Computed values

KMnSe2 (space group I-4m2)
functional: LDA
density of states within about 0.2 eV of the Fermi level: 0.396 states/eV per atom
mean Fermi velocity: 3.472 10⁵ m/s
spin polarisation near the Fermi level: 94.68 %
largest spin moment on one atom: 3.649 μB

Al5P4As (space group I-4m2), at 1 GPa
functional: r2SCAN
volume: 20.7 Å³/atom

BeHg2Te3 (space group Cmc2_1)
functional: PBEsol
mean electron mass: 0.05 m_e

KO2Cl (space group C2/c)
functional: PBEsol
density: 2.136 g/cm³
mean distance to the nearest neighbour: 1.859 Å
lattice constant a: 7.142 Å
lattice constant b: 7.067 Å
lattice constant c: 7.171 Å
β of the conventional cell: 113.7 °

VFe (space group Pm-3m)
functional: PBEsol
net moment: 0.39 μB/atom
observed: saturation moment per atom 0.49 μB (CuZn type, 0 K, ordered state)

NaGdSe2 (space group R-3m)
functional: PET-OMat-S (machine-learned potential)
remark: without LO-TO splitting
top optical phonon: 180 cm-1

K2AgSbO4 (space group I-4)
functional: PBEsol
remark: without LO-TO splitting
top optical phonon: 662 cm-1

Sc3ZrCu2 (space group P4/mmm), +1.2% biaxial strain in the (001) plane
functional: PBEsol
lowest optical phonon at the zone centre (negative if imaginary): 92.85 cm⁻¹

LiVF6 (space group Fm-3m)
functional: r²SCAN+D3(BJ)-ATM
energy of formation: -3.04 eV/atom

CsNaPH (space group P3m1)
functional: r2SCAN
calculated smallest direct gap: 1.636 eV

Rb2CaCl2Br2 (space group I4/mmm)
functional: SCAN+rVV10
energy of formation: -2.42 eV/atom

In2Te5 (space group I4/m), -1.5% biaxial strain in the (001) plane
functional: r2SCAN
energy relative to the unstrained cell: 1.773 meV/atom
mean in-plane stress, positive in tension: -0.563 GPa

Ir5Pt3 (space group P4/mmm)
functional: HSE06
remark: without LO-TO splitting
top optical phonon: 204 cm-1

Pt3Hg2 (space group P-3m1)
functional: AM05
remark: doubtful: it includes the strain energy of another functional's geometry
energy of formation: 0.11 eV/atom

TaZrCrRu (space group P4mm)
functional: MACE-MPA-0 (machine-learned potential)
remark: without LO-TO splitting
top optical phonon: 225 cm-1

NaLaS2 (space group R-3m)
functional: PBEsol
mean electronic relative permittivity: 5.351
long-wavelength refractive index (mean over directions): 2.313
birefringence (extraordinary less ordinary index): -0.294

ordered Ga0.8Al0.2Sb (space group Imm2), +4.5% shear strain between [001] and [010]
functional: r2SCAN
mean distance to the nearest neighbour: 2.635 Å
shortest distance from Sb to its first shell of neighbours: 2.630 Å
longest distance from Sb to its first shell of neighbours: 2.700 Å

thortveitite-type Y2Si2O7, +2% biaxial strain in the (001) plane, other dimensions held
functional: r2SCAN
lowest optical phonon at the zone centre (negative if imaginary): 111.0 cm⁻¹
mean electronic relative permittivity: 3.050
long-wavelength refractive index (mean over directions): 1.746
observed: unstrained Y2Si2O7 (phase not stated): refractive index 1.738 (at 589 nm, middle principal value)

MgZr3Cu2NiAl2 (space group Amm2)
functional: r²SCAN+SOC
density of states within about 0.2 eV of the Fermi level: 0.602 states/eV per atom

GeSi5C5Sn (space group P3m1), +0.8% biaxial strain in the (0001) plane
functional: r2SCAN
volume: 12.8 Å³/atom

Mg6S2Te3Se (space group Cm)
functional: PET-MAD-S 1.6 (machine-learned potential)
energy of formation: -1.29 eV/atom

KSnO3 (space group P4mm)
functional: r²SCAN-L
density of states within about 0.2 eV of the Fermi level: 1.335 states/eV per atom

Ti5CN4 (space group P-6m2)
functional: HSE06
calculated band gap: 0.00 eV

LiCdPS4 (space group I-4)
functional: mBJ
calculated band gap: 3.89 eV

CN2OS2 (space group P212121), at 4 GPa
functional: r²SCAN+D3(BJ)
change in volume: -17.82 %

Mg3Zn2S2SeTe2 (space group Cm)
functional: LDA+U
calculated band gap: 1.21 eV

ordered CaS0.5Se0.5 (space group R3m), on the lattice of Sr2SSe
functional: HSE06
calculated band gap: 3.19 eV

ordered Hf0.5Zr0.5O2 (space group Pmn2_1), +1.5% uniaxial strain along [100]
functional: PBEsol
lowest optical phonon at the zone centre (negative if imaginary): 85.30 cm⁻¹
mean electronic relative permittivity: 6.027
long-wavelength refractive index (mean over directions): 2.455

Y3TaN4 (space group Cmmm)
functional: optB88-vdW
volume: 13.3 Å³/atom

Y3Ir2Cu (space group P4/mmm)
functional: r2SCAN
calculated band gap: 0.00 eV

K2TlPO4 (space group I-42m)
functional: HSEsol
lowest optical phonon at the zone centre (negative if imaginary): -79.41 cm⁻¹

Zn4SSe2Te (space group Cm)
functional: optB88-vdW
remark: doubtful: it includes the strain energy of another functional's geometry
energy of formation: -0.66 eV/atom